B3PW91 predicts that α-NiMoO4 (space group C2/m) (+2.4% biaxial strain in the (100) plane) has a magnetization M of 0.33 Bohr magnetons per atom.
DFT (LDA) gives Li₄FeAs₂ (space group Immm) a magnetization M of 0.38 Bohr magnetons per atom.
DFT-PBEsol predicts that Mg₂Al₂FeS₆ (space group C2/m) has a magnetization M of 0.36 Bohr magnetons per atom.
B3LYP gives double perovskite Ca₂CoTeO₆ (FM) a magnetization M of 0.30 Bohr magnetons per atom.
DFT (r2SCAN) predicts that ErCoC (space group P42/mmc) (+1.6% uniaxial strain along [100], other dimensions held) (remark: doubtful: the cells may be in different spin or electronic states, so their differences needn't come from the stated change) has a magnetization M of 1.34 Bohr magnetons per atom.
hybrid DFT (HSE06) gives Cs₄CrGeBr₁₂ (space group R-3m) a magnetization M of 0.11 Bohr magnetons per atom.
DFT-PBEsol predicts that CoNi₄Ag₃ (space group Cmmm) has a magnetization M of 0.47 Bohr magnetons per atom.
DFT-PBEsol gives RuNi₂Pt₂Pd (space group P4mm) (remark: doubtful) a magnetization M of 0.13 Bohr magnetons per atom.
hybrid DFT (HSE06) gives MnSnSe₄ (space group P2/m) (magnetic moments in a 90° spiral) a magnetization M of 0.00 Bohr magnetons per atom.
optB88-vdW gives ordered Hf₀.₅Zr₀.₅Fe₂ (space group P-3m1) a magnetization M of 1.05 Bohr magnetons per atom.
r²SCAN+D3(BJ) predicts that VPtS3Se (space group P3m1) (spins alternating (10-10) planes) has a magnetization M of 0.00 Bohr magnetons per atom.
HSE12s predicts that TaTi5C4 (space group P3m1) has a magnetization M of 0.10 Bohr magnetons per atom.
DFT-PBEsol gives Nb₂Fe₃Co (space group P6₃/mmc) a magnetization M of 0.37 Bohr magnetons per atom.
v2-sregTM gives GdMgAsO (space group P4/nmm) a magnetization M of 1.75 Bohr magnetons per atom.
DFT-PBEsol predicts that AgNi₇ (space group R-3m) has a magnetization M of 0.50 Bohr magnetons per atom.
PBEsol+D3(BJ) predicts that CsCl-type NpSe has a magnetization M of 2.28 Bohr magnetons per atom.
DFT (r2SCAN) gives Cu₃TeF₈ (space group C222) a magnetization M of 0.08 Bohr magnetons per atom.
DFT (r2SCAN) predicts that FeCo₄Ni₈ (space group C2/m) (under 8 GPa pressure) has a magnetization M of 1.20 Bohr magnetons per atom.
DFT-PBEsol gives K₂Pd₂CoS₄ (space group Fmmm) (magnetic moments reversed on every other (100) plane) a magnetization M of 0.00 Bohr magnetons per atom.
DFT-PBEsol gives Pb₂FeNbO₆ (space group Fm-3m) (remark: not the ground state) a magnetization M of 0.48 Bohr magnetons per atom.
DFT-PBEsol gives Pb₂MnGa₂O₆ (space group R-3m) (under 5 GPa pressure) a magnetization M of 0.21 Bohr magnetons per atom.
DFT (r2SCAN) gives CrPt₃ (space group Pmmn) (remark: not the ground state) a magnetization M of 0.62 Bohr magnetons per atom. Measurements on CrPt3 (Cu3Au type, Pm-3m) find a saturation moment per atom of 0.545 μB (0 K, ordered state).
DFT (LDA) predicts that NbCoSi (space group F-43m) (on the lattice of MoCoSi) has a magnetization M of 0.00 Bohr magnetons per atom.
hybrid DFT (HSE06) predicts that TiCo₆Si₅ (space group Cmmm) (under 3 GPa pressure) has a magnetization M of 0.50 Bohr magnetons per atom.
DFT (r2SCAN) predicts that UNi₄In (space group F-43m) has a magnetization M of 0.30 Bohr magnetons per atom.
MS0 gives Ti4CrCN4 (space group I4mm) a magnetization M of 0.23 Bohr magnetons per atom.
DFT-PBEsol predicts that Fe₅PtPdNi (space group Immm) has a magnetization M of 1.82 Bohr magnetons per atom.
DFT-PBEsol predicts that Fe₆PtPdNi₂ (space group P4mm) ((001) in-plane biaxial strain of -3%) has a magnetization M of 1.78 Bohr magnetons per atom.
MS-B86bl predicts that Hf₃FeRh₂ (space group P4/mmm) ((001) in-plane biaxial strain of +2.4%) has a magnetization M of 0.14 Bohr magnetons per atom.
rMS-RPBEl predicts that Co₃Ni₇ (space group Amm2) (+2% strain along [100], no Poisson relaxation) has a magnetization M of 1.02 Bohr magnetons per atom.
DFT-PBEsol gives AuNi2IO6 (space group R3) (on the lattice of AgNi2IO6) (remark: doubtful: the cells may be in different spin or electronic states, so their differences needn't come from the stated change) a magnetization M of 0.19 Bohr magnetons per atom.
vdW-DF-cx gives CrAs₂ (space group Pnnm) (uudd state) a magnetization M of 0.00 Bohr magnetons per atom.